Calculated properties

Ba₃P₃N₇ (space group P2/c) was studied in DFT-r2SCAN, where its mean Ba on-site force constant equals 103 N/m, its mean P on-site force constant equals 719 N/m and its mean N on-site force constant equals 350 N/m. Within r2SCAN+rVV10, KRb₃Cs₂I₆ (space group C2/m) is found to have a mean Cs on-site force constant of 29 N/m, a mean Rb on-site force constant of 25 N/m, a mean K on-site force constant of 18 N/m and a mean I on-site force constant of 25 N/m. Within DFT-r2SCAN, Mg₃Cs₄H₁₀ (space group Cmce) is found to have a mean Cs on-site force constant of 33 N/m, a mean Mg on-site force constant of 113 N/m and a mean H on-site force constant of 43 N/m. Within DFT-r2SCAN, hexagonal calcium monoaluminate is found to have a mean Ca on-site force constant of 119 N/m, a mean Al on-site force constant of 471 N/m and a mean O on-site force constant of 276 N/m.